Calculated properties

According to vdW-DF2, tetragonal GaZn₂PN₄ (1 0 0) (space group I-4, No. 82) (8.9 Å film) has a calculated band gap of 0.60 eV.
At the HSE06 level, a (010) slab of ZrCaO₃ (about 10 Å thick (on the ordered crystal's own axes), with Sr for the outermost Ca) shows an ionization energy of 3.17 eV.
At the GAM level, Cu substituting for Ag (14-fold site) in SrAg6Sn2 (space group P4/mmm) (1 in 24) shows a density of states within about 0.4 eV of the Fermi level of 0.330 states/eV per atom.
According to PBEsol, a neutral Hf-on-Ti antisite (site 2 of 3) in HfTi5N6 (space group P4/mmm) (48-atom cell, from the pure elements) has a formation energy of 0.28 eV.
At the MS-PBEl level, rhombohedral ordered In₀.₇₅Al₀.₂₅P (11-20) (space group R-3m, No. 166) (5.7 Å film) shows a work function of 4.66 eV.
According to r2SCAN, Ir substituting for Co (next to 4 Co and 8 Pt) in FeCo3Pt4 (space group I4/mmm) (1 in 12) has a density of states within about 0.4 eV of the Fermi level of 0.676 states/eV per atom, a spin polarisation near the Fermi level of -47.24 % and a largest spin moment on one atom of 3.323 μB.
At the r2SCAN+SOC level, hexagonal InCuCa (10-10) (space group P-62m, No. 189) (6.4 Å film) shows a work function of 2.77 eV.
At the PET-OMAD-S (machine-learned potential) level, neutral V_{Y} (next to 2 Sn and 4 Te) in tetragonal SnY₅Te₄ (space group I4/m, No. 87) (30-atom cell, from the pure elements) shows a formation energy of 2.19 eV.
According to HSE06, Sr_{Ca} in orthorhombic In₂AuCa (space group Cmcm, No. 63) (1 in 8) has a density of states within about 0.4 eV of the Fermi level of 0.270 states/eV per atom.
According to optB86b-vdW, monoclinic Pd₄W₃HfSi₄ (space group Pm, No. 6) (remark: doubtful: it includes the strain energy of another functional's geometry) has an energy of mixing from WPdSi and HfPdSi in the Pnma structure of -10.18 meV/atom.
At the r2SCAN+D3(BJ) level, neutral V_{Rh} (7-fold site) in monoclinic Au₂Rh₇La₃ (space group C2/m, No. 12) (36-atom cell) shows a density of states within about 0.4 eV of the Fermi level of 0.671 states/eV per atom.
At the HSEsol level, a (1 1 0)-oriented surface of perite (BiPbO₂Cl) (20.4 Å film) shows an ionization energy of 6.04 eV.